DFT results

PBEsol+DMFT at 600 K with a fixed double counting, paramagnetic predicts that RhV (space group Cmmm) (double counting: fixed, kelvin: 600) has a computed paramagnetic-phase band gap from dynamical mean-field theory of 0.0 eV, a DMFT mass enhancement of 1.4, a linear specific-heat coefficient γ (DMFT, per f.u.) of 6.2 mJ/(mol K²), a maximum persistent local moment μ_loc (one Cartesian component, paramagnetic DMFT) of 0.4 μ_B and a largest equal-time local moment along one axis in DMFT of 1.90 μ_B.